First-principles data

O vacancy with added N near the interface of orthorhombic Hf0.5Zr0.5O2(100) on amorphous SiO2, d = 0.7 Å from interface 1, in the o-Hf0.5Zr0.5O2 region by r2SCAN meta-GGA (remark: one site in one model; a metastable level in HSE06; includes a wider rearrangement of the stack; the same calculation in HSE06 missed its lab check) → Et − EV (+3/+2, o-Hf0.5Zr0.5O2) 1.60 eV, Et − EV (+2/+1, o-Hf0.5Zr0.5O2) 1.58 eV, Et − EV (+1/0, o-Hf0.5Zr0.5O2) 1.96 eV